When Sr7YbCu16Si8Se32 [C2] is calculated with r²SCAN, the E_f is -0.84 eV per atom.
When Sc4Bi2O [I4/mmm, no. 139] is calculated with r²SCAN+rVV10, the E_f is -1.39 eV per atom.
We ran r²SCAN+rVV10 on BaPb15Se16 [Im-3m, no. 229] and found that its E_f is -0.77 eV per atom.
We ran r²SCAN on Sr15CuGe16O48 [I4mm, no. 107] and found that its E_f is -2.35 eV per atom.
We ran r²SCAN on Y2CoAl4Ge2 [I4/mmm] and found that its E_f is -0.68 eV per atom.
When silver orthosilicate [P42/n, no. 86] is calculated with HSE06, the E_f is -1.02 eV per atom.
When La2MgTiO6 [R-3] is calculated with r²SCAN, the E_f is -3.56 eV per atom.
When ZrFeP [Pnma, no. 62] is calculated with vdW-DF-cx, the E_f is -1.16 eV per atom.
We ran r²SCAN+rVV10 on Cs3(SeH)Se [P21/c, no. 14] and found that its E_f is -1.05 eV per atom.
When TiNb4C4 [I4/m, no. 87] is calculated with r²SCAN, the E_f is -0.73 eV per atom.
We ran r²SCAN on HfPdAu2 [Pmmn, no. 59] and found that its E_f is -0.65 eV per atom.
When MoAl4 [Cm] is calculated with r²SCAN, the E_f is -0.26 eV per atom.
When Ga8Nb7PO32 [Cm, no. 8] is calculated with r²SCANh, the E_f is -2.49 eV per atom.
When Sc3SnN [Pm-3m, no. 221] is calculated with r²SCAN+rVV10, the E_f is -1.34 eV per atom.
We ran B3LYP on Mg26NiSe27 [Fm-3m, no. 225] and found that its E_f is -1.42 eV per atom.
We ran r²SCAN on Sr5Ga2As6 [Pbam, no. 55] and found that its E_f is -1.13 eV per atom.
When V54Be [P4/mmm, no. 123] (nonmagnetic calculation) is calculated with r²SCAN, the E_f is 0.04 eV per atom.
When Zn3Ni3(AsO4)4 [P21/c, no. 14] is calculated with r²SCAN+U, the E_f is -1.47 eV per atom.
When Cd2ZnTe2Se [Imm2] is calculated with r²SCAN, the E_f is -0.62 eV per atom.
We ran r²SCAN+rVV10 on beta-zirconium molybdate and found that its E_f is -2.57 eV per atom.
We ran r²SCAN on IrSi64 [R-3m, no. 166] and found that its E_f is 0.03 eV per atom.
When TaCo3 [R-3m, no. 166] is calculated with r²SCAN, the E_f is -0.08 eV per atom.
When W7Mo24Ge [Fm-3m, no. 225] is calculated with r²SCAN, the E_f is 0.00 eV per atom.
We ran r²SCAN+U on orthorhombic Li2NiO2 and found that its E_f is -1.66 eV per atom.
When KNaTiO3 [C2/c, no. 15] is calculated with HSE06, the E_f is -2.54 eV per atom.
When Sc2Hf3N4 [C2/m, no. 12] is calculated with r²SCAN, the E_f is -1.82 eV per atom.
We ran r²SCAN on Ag7Cd [Fm-3m, no. 225] and found that its E_f is -0.02 eV per atom.
When Al2WO6 [P-31m, no. 162] is calculated with r²SCAN, the E_f is -2.83 eV per atom.
We ran r²SCAN+rVV10 on Mg4Mo2O9 [P-3c1, no. 165] and found that its E_f is -2.59 eV per atom.
When CdIn4As4Se [R3m, no. 160] is calculated with HSE06, the E_f is -0.42 eV per atom.
When Cu2HgO4 [P-1, no. 2] is calculated with r²SCAN, the E_f is -0.48 eV per atom.
We ran r²SCAN on Y3Ga9Al2 [Immm, no. 71] and found that its E_f is -0.47 eV per atom.